{"formula": "ordered Ta0.5Nb0.5P", "sg": "Cm", "case": "neutral Ta_{i} center, supercell of 24 atoms", "xc": "DFT (PBE)", "calculated gap between the highest occupied and lowest unoccupied levels [eV]": 0.000}
{"formula": "MoSeTe", "case": "sheet", "xc": "DFT (PBEsol)", "WF [eV]": 4.78}